Compound, Case, Method, Remark, Adsorption energy (negative if bound) [eV]
"tetrahydrofuran adsorbed on hydroxylated α-Al2O3(0001), with 15.3 bridging OH per nm²", "coverage 0.73 per nm², intact", ωB97M-V//r²SCAN+rVV10, not checked against measurements, -0.70
hexafluoroacetylacetone (enol) adsorbed on bare W(110), "coverage 0.88 per nm², intact", vdW-DF2, the same calculation in r2SCAN+rVV10 missed its lab check, -2.08
"CpH adsorbed on Ru(0001), with a quarter layer of O in hcp hollows (2×2)", "coverage 0.99 per nm², intact", vdW-DF2, not checked against measurements; a bond of the surface opens, -0.02
CO adsorbed on bare Rh(111), "coverage 1.01 per nm², intact", r²SCAN+rVV10, this method missed its lab check, -2.24
SiH4/Cu(111) adsorption system, -, r²SCAN+rVV10//rev-vdW-DF2, the same calculation in rev-vdW-DF2 missed its lab check, -0.64
"Hf(MeCp)2Me(OMe) adsorbed on Si(100)-(2×1), with one H on each dimer atom", "coverage 0.42 per nm², intact", rev-vdW-DF2//r²SCAN+rVV10, not checked against measurements, -0.61
H2O adsorbed on amorphous SiO2 with 4.1 OH per nm², "coverage 0.69 per nm², intact", RPA@PBEsol//r²SCAN+rVV10, "the same calculation in CCSD(T)-corrected RPA+rSE missed its lab check; one small patch, and a learned potential made the glass; the surface is metastable, as it has a lower form", -0.61
"HfCl4 adsorbed on hydroxylated monoclinic HfO2(-111), with 2.3 terminal OH and 2.3 bridging OH per nm²", "coverage 0.76 per nm², intact", r²SCAN+rVV10, "not checked against measurements; partly dissociated, with a bond stretched by over 18%; at best metastable, as a reacted form is lower in r2SCAN+rVV10; a bond of the surface opens", -3.18